DFT results

[r²SCAN] double perovskite Sr2CuOsO6, (100) surface plane, 5.3 Å slab: electron affinity = 3.91 eV
[HSE06] La3YO6 (space group P-6m2), neutral La vacancy (site 2 of 3), 30-atom cell: calculated widest gap near the Fermi level = 2.990 eV, calculated gap between filled and empty levels = 0.000 eV, net spin moment of the cell = 3 μB, largest spin moment on one atom = 0.381 μB
[MACE-MPA-0 (machine-learned potential)] GdBiO3 (space group Cm, no. 8): volume = 17.9 Å³ per atom
[PET-OMat-S (machine-learned potential)] Pd5SnSe (space group P4/mmm, no. 123), neutral tin antisite on the palladium site (11-fold site), 28-atom supercell, referenced to the pure elements: formation energy = 0.94 eV
[PBEsol] Na3Sr2CaSb2Bi (space group Amm2, no. 38): bulk modulus = 31 GPa
[r²SCAN] Ba2Ag4Sn3Bi (space group P-4m2, no. 115), neutral bismuth antisite on the silver site (site 2 of 3), 30-atom supercell, referenced to the pure elements (remark: doubtful): formation energy = 0.02 eV
[rev-vdW-DF2] In2Sb2Ga2Te9 (space group C2/m, no. 12): formation energy = -0.19 eV per atom
[PBEsol] NaNpCO5 (space group Pmn21, no. 31), neutral vacancy on the oxygen sublattice (site 4 of 4), 32-site supercell: net spin moment of the cell = 8 μB, largest spin moment on one atom = 1.524 μB
[PBEsol] Au2Ag3 (space group I4/mmm, no. 139), platinum-for-silver substitution (next to 4 Ag and 8 Au), substitution level 1/15: density of states within about 0.4 eV of the Fermi level = 0.262 states/eV per atom
[optB86b-vdW] LaNiSiN (space group P4/nmm, no. 129), (100) surface plane, 3.8 Å slab: work function = 3.18 eV
[PBEsol] Ba2RuInO6 (space group Fm-3m, no. 225), tin-for-indium substitution, substitution level 1/4 (remark: not the ground state): substitution energy = -0.17 eV
[HSE06] HoVO4 (space group I41/amd, no. 141), (110) surface plane, 10.0 Å slab: net magnetic moment = 0.67 μB per atom